An In atom (neighbours O at 2.08, 2.12, 2.12, 2.19, 2.24 and 2.60 Å; nearest metal Ga at 3.12 Å) in amorphous InGaZnO4 with a low mass density of 5.53 g cm⁻³ (defect-free, quenched sample 3) was studied in r2SCAN ΔSCF (remark: not checked against measurements; a learned potential made the glass), where its XPS chemical shift ΔEb of the In 3d level relative to its mean in the defect-free film equals 0.23 eV.